Simulation summary

[RPBE on rescaled PBEsol geometries] Co (cobalt) (P63/mmc, No. 194), (0001) cleavage through a layer of substitutional Re on Co sites, 1 Re per 4 primitive in-plane unit cells (planar density 4.78 × 10¹⁴ cm⁻²), electrically neutral cell, fracture plane between layers initially 1.98 Å apart (remark: not checked against measurements): energy per unit cross-sectional area to cleave into two relaxed surfaces = 4.03 J m-2
[r2SCAN] Cu (copper) (Fm-3m, No. 225), (111) cleavage through a layer of substitutional S on Cu sites, 1 S per 4 primitive in-plane unit cells (planar density 4.52 × 10¹⁴ cm⁻²), electrically neutral cell, fracture plane between layers initially 2.06 Å apart (remark: not checked against measurements): energy per unit cross-sectional area to cleave into two relaxed surfaces = 2.06 J m-2
[r²SCAN+rVV10 on r²SCAN geometries] Al (aluminum) (Fm-3m, No. 225), cleavage along the (310) plane, bulk interplanar distance at the cut d = 0.63 Å (remark: not checked against measurements): relaxed W_sep (1×1 cell, total for the two surfaces) = 2.69 J m-2, rigid W_sep (both faces together, unrelaxed) = 2.74 J m-2, ideal cleavage strength (rigid separation, estimated at the opening where the r2SCAN stress peaks) = 15.4 GPa
[RPBE on rescaled r²SCAN geometries] NiAl (nickel monoaluminide) (Pm-3m, No. 221), cleavage along the (100) plane, stepped cut, 2.86 × 5.72 Å cell (remark: not checked against measurements; may be of another magnetic state): relaxed W_sep (two-surface total, lowest-energy r2SCAN geometry found) = 4.15 J m-2
[PBEsol on rescaled r²SCAN geometries] Ag (Fm-3m), cleavage on the (110) plane, cut between atomic planes 1.45 Å apart (remark: not checked against measurements): relaxed W_sep (1×1 cell, total for the two surfaces) = 2.38 J m-2, rigid W_sep (both faces together, unrelaxed) = 2.44 J m-2, ideal cleavage strength (rigid separation, estimated at the opening where the r2SCAN stress peaks) = 14.4 GPa
[r2SCAN] Ru (P63/mmc), cleavage through a sheet of interstitial H in the (0001) plane, 31.58 H per nm² or 2 per primitive cell of the plane, neutral cell, cut between atomic planes 2.13 Å apart (remark: not checked against measurements): energy per unit cross-sectional area to cleave into two relaxed surfaces = 0.731 J m-2
[RPBE on rescaled r²SCAN geometries] Mo (Im-3m), cleavage on the (111) plane, cut between atomic planes 0.91 Å apart (remark: not checked against measurements): relaxed W_sep (1×1 cell, total for the two surfaces) = 5.62 J m-2, rigid W_sep (both faces together, unrelaxed) = 6.35 J m-2, ideal cleavage strength (rigid separation, estimated at the opening where the r2SCAN stress peaks) = 37.7 GPa
[r2SCAN] C (carbon) (Fd-3m, No. 227), cleavage along the (100) plane, cleaved between layers 0.89 Å apart, reconstructed surface cell 2.52 × 5.03 Å (remark: not checked against measurements): relaxed W_sep (two-surface total, lowest-energy r2SCAN geometry found) = 10.38 J m-2
[RPBE on rescaled r²SCAN geometries] ZrC (Fm-3m), cleavage on the (111) plane, cut between atomic planes 1.36 Å apart, with Zr outermost on one side and C on the other (remark: not checked against measurements; may depend on the slab's thickness): relaxed W_sep (1×1 cell, total for the two surfaces) = 7.89 J m-2